Calculated properties

Crystal & Space group & Theory & Result \\
\hline
Pd2CeGeSi & I4mm & r2SCAN meta-GGA & PDOS(EF) of cerium 5d orbitals per eV per atom of Ce 0.53; PDOS(EF) of cerium 4f orbitals per eV per atom of Ce 1.00; PDOS(EF) of palladium 4d orbitals per eV per atom of Pd 0.29; PDOS(EF) of germanium 4s orbitals per eV per atom of Ge 0.044; PDOS(EF) of germanium 4p orbitals per eV per atom of Ge 0.32; PDOS(EF) of silicon 3p orbitals per eV per atom of Si 0.31 \\
La6CoZnIn2 & R-3 & r2SCAN meta-GGA & D(EF) 0.60 per eV per atom \\
RaTl2Br8 & C2/m & r2SCAN+rVV10 & energy spacing of the two uppermost valence bands 0.05 eV \\
NiHo2Ge6 & Amm2 & r2SCAN meta-GGA & average Bader charge of Ho 1.57 e; average Bader charge of Ni -0.58 e; average Bader charge of Ge -0.43 e \\
Al3AgZr2 & R-3m & r2SCAN meta-GGA & intraband plasma frequency 3.64 eV; rms band velocity at the Fermi level 4.24 ×10⁵ m/s; λ × ρ0 16.9 ×10⁻¹⁶ Ω m²; min. plasma freq. 3.55 eV; largest principal plasma frequency 3.82 eV; product of resistivity and electron mean free path along the most favourable axis 15.2 ×10⁻¹⁶ Ω m² \\
NbURbO6 & Imma & HSE06 hybrid DFT & theoretical minimum direct band gap 3.42 eV; theoretical energy gap including spin-orbit interaction 3.14 eV; theoretical minimum vertical band gap in the presence of SOC 3.16 eV \\
Pa2La2Te7 & Imm2 & r2SCAN+rVV10 & Pa–Te nearest-neighbor distance 3.06 Å; La–Te nearest-neighbor distance 3.14 Å \\
GaNiSi & P4/nmm & r2SCAN meta-GGA & bulk elastic modulus 147 GPa \\
Al5Rh2Zr & I4/mmm & r2SCAN meta-GGA & small-sphere absorption in water over the 400–700 nm range 13 μm²/μm³; small-sphere absorption in water over the 700–1350 nm range 4.8 μm²/μm³ \\
Sn3Zn4Ca & P4/mmm & r2SCAN meta-GGA & small-sphere absorption in water over the 400–700 nm range 10 μm²/μm³; small-sphere absorption in water over the 700–1350 nm range 4.5 μm²/μm³ \\
Sn3Sr14As12 & R3 & r2SCAN+rVV10 & energy spacing of the two uppermost valence bands 0.00 eV \\
IrPtSi & F-43m & r2SCAN meta-GGA & cell volume per atom 14.9 A^3/atom \\
Ga12CoSc4 & Im-3m & r2SCAN meta-GGA & small-sphere absorption in water over the 400–700 nm range 11 μm²/μm³; small-sphere absorption in water over the 700–1350 nm range 3.9 μm²/μm³ \\
CoNiSe4 & C2/m & r2SCAN+rVV10 & average Bader charge of Ni 0.47 e; average Bader charge of Co 0.53 e; average Bader charge of Se -0.25 e \\
WCuRbS4 & P2_1/m & r2SCAN+rVV10 & mh* (∥ b) 0.93 mₑ; m*h,a 1.5 mₑ; hole effective mass perpendicular to the ab plane 3.9 mₑ \\
RhNi6Ge & C2/m & r2SCAN meta-GGA & mean Bader basin volume V_Bader of Ni 10.5 Å3; mean Bader basin volume V_Bader of Rh 14.3 Å3; mean Bader basin volume V_Bader of Ge 12.6 Å3 \\
GdRbTe2O8 & C2/c & r2SCAN shifted to the HSE06 gap & lowest photon energy with direct absorption coefficient α_dir ≥ 1 μm⁻¹ 4.10 eV; theoretical E_onset − Eg 0.22 eV; lowest photon energy with direct absorption coefficient α_dir ≥ 10 μm⁻¹ 4.76 eV; α_dir(589 nm) 0.00 per μm; limiting efficiency of a 0.5-micrometre-thick solar cell based on the direct absorption spectrum 0.0 % \\
NbHf & P2_1/m & r2SCAN meta-GGA & cell volume per atom 20.1 A^3/atom \\
ZnEuCsTe3 & Cmcm & r2SCAN+rVV10 & average Bader charge of Cs 0.78 e; average Bader charge of Eu 1.53 e; average Bader charge of Zn 0.53 e; average Bader charge of Te -0.95 e \\
Bi6PtNi2 & P-31m & r2SCAN+rVV10 & unscreened Drude plasma frequency ħω_p 4.00 eV; smallest principal Drude plasma energy ħω_p 3.67 eV; lowest plasmon energy 13.52 eV; negative of the ratio of the real to the imaginary part of the permittivity at 633 nm 0.43; total solar absorptance of an opaque surface 30 %; VLT (10 nm film) 13 % \\
PuRb3Br6 & P2_1/c & r2SCAN+U & magnitude of ms(Pu) with SOC 4.64 μB; total spin magnetic moment with spin-orbit coupling 4.85 μB per formula unit \\
Mn3Nb2Ge & P6_3/mmc & r2SCAN meta-GGA & shear modulus G 101 GPa; modulus of elasticity 241 GPa; negative ratio of transverse to axial strain 0.19; calculated density 7.97 g/cc; bulk modulus 128 GPa; universal anisotropy 0.03 \\
PuAgCl4 & C2/m & r2SCAN+rVV10 shifted to the HSE06 gap & lowest photon energy with direct absorption coefficient α_dir ≥ 1 μm⁻¹ 3.71 eV; theoretical E_onset − Eg 0.47 eV; lowest photon energy with direct absorption coefficient α_dir ≥ 10 μm⁻¹ 5.64 eV; α_dir(589 nm) 0.00 per μm; limiting efficiency of a 0.5-micrometre-thick solar cell based on the direct absorption spectrum 0.7 % \\
In2Pd2Sr & C2/m & r2SCAN meta-GGA & Sr-site Vzz -6.54 ×10²¹ V/m²; quadrupole asymmetry parameter for strontium 0.11; absolute value of eQV_zz/h at the strontium nucleus 48.2 MHz; highest NQR transition frequency for Sr 8.03 MHz; Pd-site Vzz 8.71 ×10²¹ V/m²; quadrupole asymmetry parameter for palladium 0.52 \\